First-principles data

In5AgTe4Se4 (P-42m, tetragonal) by r2SCAN+rVV10 -> shear modulus 14.3 GPa, E 37.2 GPa, lateral contraction ratio ν 0.30, calculated density 5.65 g/cc, K 30.7 GPa, universal anisotropy factor AU 1.0
Mg2ScUN4 (P2/m) by r²SCAN -> n(N 2p) per atom summed over filled states 4.2, N 2p-band center vs. VBM (occupied states) -3.15 eV
Y5CTe4 (I4, tetragonal) by r2SCAN+rVV10 -> 4d-projected local density of states at the Fermi level per eV per yttrium atom 1.06, 2p-projected local density of states at the Fermi level per eV per carbon atom 0.074, 5s-projected local density of states at the Fermi level per eV per tellurium atom 0.011, 5p-projected local density of states at the Fermi level per eV per tellurium atom 0.078
MnCr3Zr2 (C2/m, monoclinic) by r²SCAN -> shortest Cr–Cr distance 2.57 Å, Cr–Mn nearest-neighbor distance 2.57 Å, Zr–Cr nearest-neighbor distance 2.93 Å
CdSeCl (P2/m, monoclinic) by r2SCAN+rVV10 -> mean Bader effective charge QB of Cd 0.98 e, mean Bader effective charge QB of Se -0.34 e, mean Bader effective charge QB of Cl -0.65 e
ZnPt2Rh (P4/mmm, tetragonal) by r²SCAN -> formation energy -0.31 eV atom⁻¹
KRbF2 (R-3m, rhombohedral) by r²SCAN -> mh* (ab plane) 7.1 m_0, c-axis hole effective mass 7.6 m_0
Ti3PO (Cmcm) by r²SCAN -> maximum ρλ over the transport axes 25.1 ×10⁻¹⁶ Ω m²